When the (001) surface of CoPd2 (space group I4/mmm) (11.1 Å film) is calculated with PBEsol, the work function Φ is 4.96 eV.
When Al2CuRu3 (10-10) (space group P-3m1) (14.5 Å film) is calculated with PBEsol, the work function Φ is 4.69 eV.
We ran LDA on Pt2IrY3Mg3 (10-10) (space group P-62m) (6.3 Å film) and found that its work function Φ is 2.88 eV.
We ran HLE17 on ordered Sr0.5Ca0.5Ag (1 1 0) (space group P4/mmm) (10.6 Å film) and found that its work function Φ is 2.81 eV.
We ran HSE06 on ordered Hf0.2Ti0.8C (1 1 0) (space group I4/m) (9.8 Å film) and found that its work function Φ is 4.38 eV.
We ran HSE06 on SnLa3Sb2 (0 1 0) (space group Immm) (9.7 Å film) and found that its work function Φ is 4.11 eV.
When AlHf4C2Se (11-20) (space group P-6m2) (8.3 Å film) is calculated with vdW-DF3-opt1, the work function Φ is 3.64 eV.
We ran r2SCAN on the (10-11) surface of Fe8Al3 (space group R-3m) (10.3 Å film) and found that its work function Φ is 4.07 eV.
When a (101) surface slab of InZn2Hf3 (about 12 Å thick ({301} on the underlying tetragonal axes), with Al for the outermost Zn) is calculated with HSEsol, the work function Φ is 4.05 eV.
We ran r2SCAN on the (11-20) surface of LaFe2Si (space group R3m) (5.9 Å film) (remark: doubtful) and found that its work function Φ is 3.57 eV.
When Pt12W (0 0 1) (space group Im-3) (3.7 Å film) is calculated with r2SCAN+D3(BJ), the work function Φ is 5.36 eV.
When Au5Y4La (1 1 0) (space group P4/mmm) (7.5 Å film) is calculated with r2SCAN+SOC, the work function Φ is 3.20 eV.